{"formula": "Mg2AgInTe4", "sg": "I-42m", "case": "Cd substituting for In, 1 in 5", "xc": "GGA-PBEsol", "substitution energy [eV]": 0.72}
{"formula": "Y₈Sb₃PTe₄", "sg": "R-3m", "case": "substitutional bismuth on the antimony site, site fraction 1/6", "xc": "r²SCAN", "substitution energy [eV]": 0.70}
{"formula": "Ta2PdS6", "sg": "C2/m", "case": "Ru substituting for Ta, 1 in 6", "xc": "LDA", "remark": "doubtful: it includes the strain energy of another functional's geometry", "substitution energy [eV]": 3.03}
{"formula": "GaAlNP", "sg": "P-4m2", "case": "Pb substituting for Al, 1 in 8", "xc": "PET-OMAD-S (machine-learned potential)", "substitution energy [eV]": 3.20}
{"formula": "atokite (Pd₃Sn)", "case": "substitutional arsenic on the tin site, site fraction 1/8", "xc": "GGA-PBEsol", "remark": "doubtful", "substitution energy [eV]": 1.23}
{"formula": "beta-KSiH3", "sg": "Pnma", "case": "Ge substituting for Si, 1 in 8", "xc": "GGA-PBEsol", "substitution energy [eV]": 0.02}
{"formula": "Co₃Ga", "sg": "Fm-3m", "case": "substitutional palladium on the cobalt site (next to 8 Co), site fraction 1/24", "xc": "GAM", "remark": "doubtful: it includes the strain energy of another functional's geometry", "substitution energy [eV]": 0.36}
{"formula": "LiNbO3-type ZnTiO3", "sg": "R3c", "case": "Zr substituting for Ti, 1 in 8", "xc": "HSE", "substitution energy [eV]": -0.70}
{"formula": "HfTiN", "sg": "P3m1", "case": "substitutional carbon on the nitrogen site, site fraction 1/9", "xc": "GGA-PBEsol", "substitution energy [eV]": 2.03}
{"formula": "SrCu₂Si₂", "sg": "I4/mmm", "case": "substitutional silver on the copper site, site fraction 1/10", "xc": "HSE", "substitution energy [eV]": 0.29}
{"formula": "A15 Nb₃Sn", "case": "substitutional tungsten on the tin site, site fraction 1/8", "xc": "PET-MAD-S 1.6 (machine-learned potential)", "substitution energy [eV]": 0.94}
{"formula": "HfNbCS", "sg": "P-6m2", "case": "substitutional tantalum on the niobium site, site fraction 1/8", "xc": "r²SCAN", "substitution energy [eV]": 0.22}
{"formula": "MgPtCuIn", "sg": "F-43m", "case": "substitutional cobalt on the copper site, site fraction 1/8", "xc": "r²SCAN", "substitution energy [eV]": 0.33}
{"formula": "Al3NP2", "sg": "Imm2", "case": "Pb substituting for Al (next to 2 N), 1 in 27", "xc": "LDA", "remark": "doubtful: it includes the strain energy of another functional's geometry", "substitution energy [eV]": 2.56}
{"formula": "HfTiAl₂", "sg": "P4/mmm", "case": "substitutional zirconium on the hafnium site, site fraction 1/8", "xc": "r²SCAN", "substitution energy [eV]": -0.17}
{"formula": "stannite Cu2ZnGeSe4", "sg": "I-42m", "case": "Sn substituting for Cu, 1 in 8", "xc": "PET-OMat-S (machine-learned potential)", "substitution energy [eV]": 1.33}
{"formula": "Mo₂VSnS₈", "sg": "P3m1", "case": "substitutional antimony on the molybdenum site (site 1 of 2), site fraction 1/6", "xc": "HSE", "remark": "doubtful: it includes the strain energy of another functional's geometry", "substitution energy [eV]": 4.72}
{"formula": "Mo5RuPtAl", "sg": "Pmm2", "case": "Pd substituting for Pt, 1 in 4", "xc": "r2SCAN+rVV10", "substitution energy [eV]": 0.83}
{"formula": "chalcopyrite-type CuPN₂", "case": "substitutional rhenium on the phosphorus site, site fraction 1/10", "xc": "HSE", "remark": "doubtful: two programs disagree under PBEsol", "substitution energy [eV]": 3.20}
{"formula": "Mn₂Ga₅", "sg": "P4/mbm", "case": "substitutional copper on the manganese site, site fraction 1/12", "xc": "r²SCAN", "substitution energy [eV]": 0.96}
{"formula": "Pd₂Cu₂Sn", "sg": "C2/m", "case": "substitutional zinc on the palladium site, site fraction 1/12", "xc": "SevenNet-l3i5 (machine-learned potential)", "remark": "doubtful: it relaxed to a cell whose proportions differ from the given one's by over 8%", "substitution energy [eV]": 0.38}
{"formula": "Y₆PAs₅", "sg": "C2/m", "case": "substitutional zirconium on the yttrium site (site 1 of 2), site fraction 1/18", "xc": "r²SCAN", "substitution energy [eV]": 1.01}
{"formula": "ScAl₅N₆", "sg": "P3m1", "case": "substitutional indium on the aluminum site (site 1 of 5), site fraction 1/20", "xc": "GGA-PBEsol", "substitution energy [eV]": 3.26}
{"formula": "wurtzite CdSe", "sg": "P6₃mc", "case": "substitutional antimony on the cadmium site, site fraction 1/18", "xc": "PET-OMat-S (machine-learned potential)", "substitution energy [eV]": 1.91}
{"formula": "L12 TiPd₃", "sg": "Pm-3m", "case": "substitutional niobium on the titanium site, site fraction 1/8", "xc": "GGA-PBEsol", "substitution energy [eV]": 1.37}
{"formula": "delafossite AgInO₂", "case": "substitutional yttrium on the silver site, site fraction 1/16", "xc": "HSE", "remark": "doubtful: it includes the strain energy of another functional's geometry", "substitution energy [eV]": -2.91}
{"formula": "Ga₄P₃As", "sg": "P222₁", "case": "substitutional tellurium on the arsenic site, site fraction 1/4", "xc": "BEEF-vdW", "remark": "doubtful: it includes the strain energy of another functional's geometry", "substitution energy [eV]": 1.22}
{"formula": "MgLaNi₂P₂", "sg": "P-3m1", "case": "substitutional zinc on the magnesium site, site fraction 1/4", "xc": "MACE-MPA-0 (machine-learned potential)", "substitution energy [eV]": 0.91}
{"formula": "rock salt MgSe", "case": "substitutional hafnium on the magnesium site, site fraction 1/16", "xc": "PET-OMat-S (machine-learned potential)", "substitution energy [eV]": 1.80}
{"formula": "wurtzite GaAs", "sg": "P6₃mc", "case": "substitutional silver on the gallium site, site fraction 1/18", "xc": "GGA-PBEsol", "remark": "doubtful", "substitution energy [eV]": 1.84}
{"formula": "Na₅GaGe₂", "sg": "P2₁/m", "case": "substitutional cadmium on the gallium site, site fraction 1/4", "xc": "HSE", "remark": "doubtful: it includes the strain energy of another functional's geometry", "substitution energy [eV]": 0.90}
{"formula": "Nb₃Au₂", "sg": "I4/mmm", "case": "substitutional yttrium on the gold site, site fraction 1/10", "xc": "r²SCAN", "substitution energy [eV]": 0.71}